| crystal | symmetry | theory | atomic volume [Å3/atom] |
|---|---|---|---|
| PtO2 (platinum(IV) oxide) | I4_1/amd, no. 141 | HSE06+D3 | 12 |